Simulation summary

With PET-OMat-S (machine-learned potential), we obtain for Zn5S4Te (I-4m2) a G_Hill of 29.10 GPa, a modulus of elasticity (Hill average) of 75.44 GPa, a single-crystal elastic constant C11 of 110.6 GPa, a single-crystal elastic constant C12 of 25.86 GPa, a single-crystal elastic constant C13 of 49.57 GPa and a single-crystal elastic constant C33 of 84.73 GPa. With DFT (PBEsol), we obtain for Pb1 S1 Sn1 Te1(100) surface (Pmmn, #59) (4.4 Å thick film) an ionization energy of 4.45 eV. Calculations on a neutral boron-site vacancy (next to 3 N) in B6 N5 P1 (P31m, #157) (simulation box of 36 atoms) with DFT (PBEsol) yield an average outward movement of the atoms coordinating the defect site of 0.297 angstrom and a maximum displacement of a host atom from its unrelaxed position of 0.418 angstrom. With DFT (PBEsol), we obtain for Si5 Sn1(010) surface (Imm2, #44) (d_slab = 5.9 Å, hydrogen termination) a slab thickness between the outermost non-H nuclei of 4.169 angstrom and a shortest distance between non-H atoms of 2.339 angstrom. Calculations on Fe2 O3 (R-3c, #167) with DFT (PBEsol) yield a degree of spin polarisation around EF of -99.09 % and a max. atomic spin moment ms of 0.854 μB. As measured, Fe2 O3 (α, corundum, R-3c) has an ordered moment of 5 μB (for Fe, approximate, neutron diffraction). Calculations on the (11-20) surface of GaBSb2 (P3m1) (7.9 Å film) with PBE+D3 yield a calculated band gap Eg of 0.44 eV. With PW91, we obtain for K2 Li1 Na1 O12 Ta4 (Amm2, #38) a calculated band gap Eg of 2.32 eV. Calculations on neutral oxygen at an interstitial site in 1T-PtTe2 (simulation box of 27 atoms) with r²SCAN+D3(BJ) yield a density of electronic states g(E) within roughly 0.4 eV on either side of the Fermi level of 0.308 states/eV per atom. Calculations on B2 Co1 Fe1(010) surface (Pmc2_1, #26) (7.9 Å thick film) with DFT (PBE) yield a density of electronic states g(E) within roughly 0.2 eV on either side of the Fermi level of 0.753 states/eV per atom, a degree of spin polarisation around EF of -46.75 % and a max. atomic spin moment ms of 2.226 μB. With DFT (PBE), we obtain for a nanosheet of Hf1 S1 Se1 (remark: doubtful) an ionization energy of 5.94 eV. With DFT (PBEsol), we obtain for delta-AuSn(10-10) surface (15.0 Å thick film) a density of electronic states g(E) within roughly 0.2 eV on either side of the Fermi level of 0.427 states/eV per atom. With PBEsol+D3, we obtain for SnCN2H5IBr2 (Pm, #6) a volume per atom of 17.6 A^3/atom. Calculations on C2 Mo1 Si1(11-20) surface (P6_3mc, #186) (7.8 Å thick film) with rev-vdW-DF2 yield an electron work function of 4.82 eV. Calculations on the (010) surface of HfZr2N3 (C2/m) (4.8 Å film) with DFT (PBEsol) yield a mean distance to the closest neighbouring atom of 2.204 angstrom, a slab thickness between the outermost nuclei of 3.090 angstrom and a shortest interatomic distance d_min of 2.160 angstrom. With DFT (PBE), we obtain for B2 CoFe(110) surface (4.0 Å thick film) a surface energy σ of 2.23 J m⁻². With DFT-LDA, we obtain for Ba1 Hf4 O12 Pb1 Sr2 (I4/mmm, #139) a calculated band gap Eg of 3.32 eV.